[transition-state theory on r2SCAN+rVV10 (no better than guessing on published processes)] Mo(110) (clean) vs. a-HfO2 (6.7 OH nm⁻²), initial uptake of trimethylindium with no inhibitor, precursor gas at 10 Pa (remark: this method missed its lab check on sticking probabilities; first steps on ideal surfaces, not a film's selectivity; one patch of a glass that a learned potential made; this approach missed its lab check on selectivity; uptake on Mo(110) may be too high): log10 of the uptake rate on Mo(110) over that on HfO2 (150 °C) = 0.0, log10 of the uptake rate on Mo(110) over that on HfO2 (250 °C) = 0.0, log10 of the uptake rate on Mo(110) over that on HfO2 (350 °C) = 0.0